First-principles data

With PBE0-D3(BJ)/SMD//B3LYP-D4 with 12 explicit outer waters, we obtain for the aqueous-phase complexation reaction Ti(OH)4(H2O)2 + C2H6O2 ⇌ Ti(C2H5O2)(OH)3 + 3 H2O (ligand, in any protonation state: ethylene glycol) (remark: not checked against measurements, and ωB97M-V/SMD's mean absolute error on binding constants is 1.8 log units) a log_10 K (25 °C) of 5.1.
Calculations on the aqueous equilibrium [MoO(OH)3(H2O)] + Cl⁻ + H⁺ ⇌ [MoOCl(OH)2(H2O)2] with r2SCAN-D4/SMD//B3LYP-D4 with no outer waters and a literature proton hydration energy (remark: not checked against measurements, and ωB97M-V/SMD's mean absolute error on binding constants is 8.1 log units) yield a log_10 K (25 °C) of 8.8.
With ωB97M-V/SMD//B3LYP-D4 with no outer waters, we obtain for the ligand-exchange equilibrium [VO2(OH)2]⁻ + H3PO4 ⇌ [VO2(H2PO4)(OH)]⁻ + H2O in water (ligand, in any protonation state: phosphate) (remark: not checked against measurements, and ωB97M-V/SMD's mean absolute error on binding constants is 8.1 log units) a log_10 K (25 °C) of 4.6 and a ΔrG⦵(25 °C) of -26.0 kJ mol⁻¹.
With LC-ωPBE-D3(BJ)/SMD//B3LYP-D4 with no outer waters, we obtain for the ligand-exchange equilibrium [WO2F2(OH)(H2O)]⁻ + HF ⇌ [WO2F3(H2O)]⁻ + H2O in water (remark: not checked against measurements, and ωB97M-V/SMD's mean absolute error on binding constants is 8.1 log units) a log_10 K (25 °C) of 6.9.
Calculations on [Hf(OH)4(H2O)2](aq) + HNO2(aq) = [Hf(NO2)(OH)3(H2O)2](aq) + H2O (ligand, in any protonation state: nitrite) with r2SCAN-D4/SMD//B3LYP-D4 with no outer waters (remark: not checked against measurements, and ωB97M-V/SMD's mean absolute error on binding constants is 8.1 log units) yield a log_10 K (25 °C) of 5.3.
Calculations on the complexation reaction [VO(OH)3] + C3H4O4 → [VO(C3H2O4)(OH)(H2O)2] in water (ligand, in any protonation state: malonate) with PBE0-D3(BJ)/SMD//B3LYP-D4 with 12 explicit outer waters (remark: not checked against measurements, and ωB97M-V/SMD's mean absolute error on binding constants is 1.8 log units) yield a log_10 K (25 °C) of -1.0.
Calculations on the ligand-exchange equilibrium [Si(C2O4)(OH)3]⁻ + C2H2O4 ⇌ [Si(C2O4)2(OH)(H2O)]⁻ + H2O in water (ligand, in any protonation state: oxalate) with PBE0-D3(BJ)/SMD//B3LYP-D4 with 12 explicit outer waters (remark: not checked against measurements, and ωB97M-V/SMD's mean absolute error on binding constants is 1.8 log units) yield a log_10 K (25 °C) of 3.8.
Calculations on the aqueous equilibrium [ZrCl(OH)(H2O)6]²⁺ + Cl⁻ + H⁺ ⇌ [ZrCl2(H2O)6]²⁺ + H2O with PBE0-D3(BJ)/SMD//B3LYP-D4 with no outer waters and a literature proton hydration energy (remark: not checked against measurements, and ωB97M-V/SMD's mean absolute error on binding constants is 8.1 log units) yield a log_10 K (25 °C) of 3.3.